Ca2Ir2GaAl (C2/c)
functional: SG4
remark: doubtful: it includes the strain energy of another functional's geometry
E_form: -0.52 eV/atom

ScIrCoGa (F-43m)
functional: BLYP
remark: doubtful: it includes the strain energy of another functional's geometry
E_form: -0.55 eV/atom

Cd4Zn4Se7Te (P3m1)
functional: optPBE-vdW
E_form: -0.60 eV/atom

intermetallic Hf2V3Fe (P63/mmc)
functional: PET-OMat-S (machine-learned potential)
E_form: -0.16 eV/atom

intermetallic Fe2Pd5Pt (I4/mmm)
functional: GGA-PBEsol
E_form: -0.10 eV/atom

Cu4Mg2SiGeSe4S4 (Amm2)
functional: SCAN
remark: doubtful: it includes the strain energy of another functional's geometry
E_form: -0.68 eV/atom

Rh2ZnGe (P4/mmm)
functional: BEEF-vdW
remark: doubtful: it includes the strain energy of another functional's geometry
E_form: -0.45 eV/atom

SnGeZrF8 (Cm)
functional: r2SCAN+rVV10
remark: doubtful: it includes the strain energy of another functional's geometry
E_form: -3.08 eV/atom

eulytine (bismuth orthosilicate)
functional: r²SCAN
E_form: -2.18 eV/atom

Bi2Se2Te (R3m), sheet, 1 layer
functional: PET-OMat-S+D3(BJ) (machine-learned potential)
E_form: -0.27 eV/atom

Bi3GaS3Te2Se (Pm)
functional: DFT-LDA
remark: doubtful: it includes the strain energy of another functional's geometry
E_form: -0.34 eV/atom

Mg2CdHgZn2Te6 (C2)
functional: WC
remark: doubtful: it includes the strain energy of another functional's geometry
E_form: -0.49 eV/atom

Ag2Al2Se3S (C2)
functional: r²SCAN
E_form: -0.79 eV/atom

wadsleyite (magnesium orthosilicate) (Imma)
functional: MS-PBEl
remark: doubtful: it includes the strain energy of another functional's geometry
E_form: -2.75 eV/atom
experiment: formation enthalpy = -2142 kJ/mol (β, 298 K, assessed from calorimetry and phase equilibria)

Na2ZrGe2O7 (P-1)
functional: r²SCAN
E_form: -2.38 eV/atom

intermetallic WPd5Cu4 (P4/mmm)
functional: HSE
remark: doubtful: it includes the strain energy of another functional's geometry
E_form: -0.15 eV/atom